Simulation summary

With DFT-PBEsol, we obtain for a ScIn2AlN4(100) slab in I-4 (9.6 Å film) an E_vac − E_CBM of 5.08 eV. Calculations on the (010) surface of BaNiF4 in Cmc21 (7.2 Å film) with DFT-HSE06 yield an E_vac − E_CBM of 2.81 eV.